Calculated properties

According to PBEsol, SrAl2O4 (strontium aluminate) (Fd-3m) has a total (electronic + ionic) dielectric constant of 11.0. At the r2SCAN level, ordered CaGeTe0.5Se1.5 (Pm) shows an orientationally averaged effective hole mass (harmonic average) of 0.534 mₑ, a highest Γ-point phonon frequency of the simulation cell of 224.4 cm⁻¹ and a ΔH_mix relative to CaGeTe2 (R-3m) and CaGeSe2 (R-3m) of 12.60 meV per atom. According to PET-OMAD-S (machine-learned potential), FeCoAl2 (Fm-3m) (at a pressure of 15 GPa) has an arithmetic mean of the Voigt and Reuss shear moduli of 144.7 GPa, a Young's modulus (Voigt–Reuss–Hill average) of 363.9 GPa, a stiffness matrix element C11 of 387.6 GPa, a stiffness matrix element C12 of 181.5 GPa, a stiffness matrix element C44 of 181.6 GPa and a Poisson's ratio from the Hill-averaged bulk and shear moduli of 0.258. According to r2SCAN, RuNi2Cu (P-6m2) (+1% biaxial strain in the (11-20) plane) has a density of electronic states g(E) within roughly 0.2 eV on either side of the Fermi level of 1.002 states/eV per atom, an average Fermi velocity of 3.422 10⁵ m/s, a total energy per atom referenced to zero strain of 2.874 meV per atom and an average in-plane stress (tensile positive) of 3.842 GPa. At the SevenNet-0 (machine-learned potential) level, V2FePd5 (I4/mmm) (in the unit cell of Co2FePd5) (remark: without LO-TO splitting) shows a highest phonon wavenumber at q = 0 (without LO–TO splitting) of 255 cm⁻¹. According to PET-OMAD-S (machine-learned potential), Cs2BaZn2Se4 (C2/m) has a bulk elastic modulus of 17 GPa. According to sX-LDA, HP3-silicon disulfide (biaxially strained by +0.8% in the (100) plane) has a computed energy band gap of 3.76 eV. At the LDA level, LaY2Sn (P4mm) shows a formation energy from the elements of -0.42 eV atom⁻¹. At the LDA level, infinite-layer SrCuO2 (P4/mmm) shows a density of electronic states g(E) within roughly 0.2 eV on either side of the Fermi level of 0.170 states/eV per atom and an average Fermi velocity of 6.955 10⁵ m/s. According to r2SCAN+SOC, Sc2Pd2Zn (C2/m) has a computed energy band gap of 0.00 eV. According to r2SCAN, HfTe (I41md) has a mean atomic volume of 23.5 Å3/atom. At the r2SCAN level, ZrPtGe (F-43m) shows a formation energy from the elements of -1.14 eV atom⁻¹. According to Stillinger-Weber (force field), CdHg5Se2Te4 (Cm) (at 3 GPa) has a frequency of the lowest Γ-point optical mode (negative values denote imaginary frequencies) of 34.56 cm⁻¹. At the PBEsol level, B4NP2As (Cm) shows a bulk elastic modulus of 185 GPa. At the PBEsol level, Nb2InB2 (Cmmm) shows a longitudinal sound velocity vl (polycrystalline) of 5.827 km/s, a transverse sound velocity vt of the polycrystalline aggregate of 3.201 km/s and a Debye temperature (elastic) of 446.3 K. According to PET-OMat-S (machine-learned potential), ScYN2 (Pmm2) has a frequency of the lowest Γ-point optical mode (negative values denote imaginary frequencies) of 55.02 cm⁻¹.